According to PET-OMAD-S (machine-learned potential), Sr3Al2As4 [C2/m] has a B0 of 36 GPa.
At the PET-OMAD-S (machine-learned potential) level, LaYGa2In2 [P-3m1] shows a B0 of 58 GPa.
According to HSE06+D3(BJ), Ge3Ga3Sb3SeS2 [P31m] has a B0 of 36 GPa.
According to PET-MAD-S 1.6+D3(BJ) (machine-learned potential), Ga2Se5 [I4/m] has a B0 of 29 GPa.
At the DFT (PBEsol) level, Ta2WNbC2 [Pm] shows a B0 of 276 GPa.
At the DFT (PBEsol) level, Y3Sc3RhSi2 [P-62m] shows a B0 of 84 GPa.
According to DFT (PBEsol), Cs2LiOCl [P4/mmm] has a B0 of 26 GPa.
According to PET-OMat-S (machine-learned potential), Ti4Co3Cu [Pmmm] has a B0 of 150 GPa.
At the MACE-MPA-0 (machine-learned potential) level, Mg2ZrO4 [C2/m] shows a B0 of 131 GPa.
According to DFT (PBEsol), HgGaAlS3Se [P1] has a B0 of 40 GPa.
According to DFT (PBEsol), Li2InBS4 [I-4] has a B0 of 51 GPa.
According to PET-OMat-S (machine-learned potential), Pb2CdSSe2 [P-3m1] has a B0 of 52 GPa.
According to MACE-MPA-0 (machine-learned potential), Zn2ScPd2 [C2/m] has a B0 of 86 GPa.
At the PET-OMAD-S (machine-learned potential) level, CdZn5S5Se [P3m1] shows a B0 of 70 GPa.
At the SOGGA11 level, MgCdHg2S4 [Pm] shows a B0 of 41 GPa.
According to DFT (PBEsol), NaGeP [R3m] has a B0 of 43 GPa.
According to PET-OMat-S (machine-learned potential), ZrFeIrIn [F-43m] has a B0 of 153 GPa.
According to MACE-MPA-0 (machine-learned potential), Ir2NiCuAl4 [Cmmm] has a B0 of 193 GPa.
At the DFT (PBEsol) level, Ac4N2Se3 [C2/m] shows a B0 of 45 GPa.
At the DFT (PBEsol) level, TaSi2C3 [I-4m2] shows a B0 of 211 GPa.
At the DFT (PBEsol) level, In2Ga2N3As [Pm] shows a B0 of 116 GPa.
At the DFT (PBEsol) level, Cd2Zn2SeS3 [C2] shows a B0 of 66 GPa.
At the PET-OMat-S (machine-learned potential) level, HfAl7 [Fm-3m] shows a B0 of 100 GPa.
According to rVV10, Ni2InF8 [C2/m] (remark: not the ground state; doubtful) has a B0 of 75 GPa.
At the DFT (PBEsol) level, VTaNb [I4mm] shows a B0 of 193 GPa.
At the DFT (PBEsol) level, CaY2Al9 [R-3m] shows a B0 of 74 GPa.
At the HSE12s level, Y3CoAl3Sn2 [P-62m] shows a B0 of 84 GPa.
According to DFT (PBEsol), CaHP [Pnma] has a B0 of 47 GPa.
At the DFT (PBEsol) level, V6Mo [R-3] shows a B0 of 210 GPa.
According to DFT (PBEsol), Ga5NP3As [Imm2] has a B0 of 93 GPa.
According to DFT (PBEsol), Mg2CuInSe4 [Cm] has a B0 of 53 GPa.
At the r2SCAN meta-GGA level, VS [P-6m2] shows a B0 of 177 GPa.